First-principles data

[our DFT code (LDA, charged gate)] CN|Si2Ge2Si2|H at −3% strain with 7×10¹² electrons per cm²: Stark shift of E_g = -55 meV, gate voltage = -3.15 V, t_CET = 1.82 nm
[our DFT code (r²SCAN)] ZnTe with 3% MgTe, doped with 10^18.3 cm⁻³ Li, grown at 1000 °C with anion share 0.55 and 10^0 bar of hydrogen, annealed at 450 °C: log₁₀ of the solute saturation concentration in cm⁻³ = 20.64, dopant supersaturation = -0.779 eV
[r²SCAN] KSb(PO4)2 (space group R-3): heat of formation = -2.17 eV per atom
[RPBE] yttrium rhodium phosphide (YRhP) (space group P2_13), (110) face: RPBE adsorption energy of C = 2.47 eV
[r²SCAN+rVV10] cubic BaZrO3 (space group Pm-3m), (110) surface: surface energy = 1.61 J m-2
[HSE] barium thorium zirconium oxide (Ba2ThZrO6) (space group Fm-3m): calculated min. direct gap = 5.35 eV
[HSE] Y6WO12 (space group R-3): calculated min. direct gap = 4.63 eV
[our DFT code (PBEsol)] Si: the Si(001) surface with 1 Br, 1 Cl, 1 Si and 1 H added, structure 3d7312: energy relative to the initial configuration = -0.32 eV
[r²SCAN] barium gadolinium lutetium oxide (Ba3Gd2Lu2O9) (space group R3): theoretical density = 7.51 g cm⁻³, ΔE vs. competing phases = 0 meV per atom, atomization energy per atom = 6.46 eV per atom
[r²SCAN] actinium palladium silicide (AcPdSi3) (space group I4mm): theoretical density = 7.18 g cm⁻³, ΔE vs. competing phases = -8 meV per atom, atomization energy per atom = 5.00 eV per atom, density of states at the Fermi level = 0.22 per eV per atom
[r²SCAN] terbium copper silicide (Tb3Cu4Si4) (space group Immm) (remark: 4f moments left out): magnetization M = 0.00 μB/atom
[VASP (PBE, rigid bands)] H–Si5–H with 1.6×10¹³ excess electrons per cm² under a strain of +1.5%: Stark shift of E_g = -53 meV
[r²SCAN+D4] ThBi2O4Se (space group P4/mmm): magnetization M = 0.00 μB/atom
[r²SCAN] sodium yttrium telluride (NaYTe2) (space group R-3m): magnetization M = 0.00 μB/atom
[our DFT code (PBEsol)] ZrO2: monoclinic ZrO2 with 1 C and 1 Y added, and 1 Zr removed, in charge state −1, structure b6181c: energy relative to the initial configuration = -0.35 eV
[our DFT code (r²SCAN)] −0.5%-strained Si-face 3C-SiC(111) terminated with H, OLi and SiH3 in a 1:1:1 ratio: ionization potential (IP) = 4.47 eV